WMoSe₄ [P6̄m2, No. 187], neutral Mo vacancy defect, 24-atom cell, from the pure elements by SCAN (remark: doubtful: it includes the strain energy of another functional's geometry) -> defect formation enthalpy ΔHf 5.46 eV
Ru₂Pt₂NiAl₅ [P4mm, No. 99] by DFT (r2SCAN) (remark: doubtful: it includes the strain energy of another functional's geometry) -> formation energy per atom -0.85 eV/atom
InGa2AlP4 [Amm2] by hybrid DFT (HSE06) -> calculated largest Eg near the Fermi energy 1.908 eV, calculated highest occupied to lowest unoccupied eigenvalue gap 1.908 eV
FeBiSbTe₄ [R3m, No. 160], 2D form, 1 layer by rev-vdW-DF2 -> magnetic moment per atom 0.56 μ_B/atom
Cd2Zn3O5 [Imm2] by MACE-MPA-0 (machine-learned potential) -> formation energy per atom -1.38 eV/atom
anti-CdI2-type Ta₂C by DFT (PBEsol) -> a-axis lattice constant 3.096 angstrom, lattice parameter c 4.922 angstrom [experiment: a = 3.1, c = 4.93 Å (hexagonal)]
Y2CaSe4 [I41/amd], Zr substituting for Y, 1 in 8 by DFT (PBE) (remark: doubtful: the moment doesn't fit the electron count, so bands are partly filled on this k-mesh) -> calculated largest Eg near the Fermi energy 1.810 eV, calculated highest occupied to lowest unoccupied eigenvalue gap 0.000 eV
YNi2Si2 [I4/mmm], (100) surface, 3.9 Å film by DFT (PBE) -> mean density of states in a window of roughly ±0.2 eV centred on EF 0.703 states/eV per atom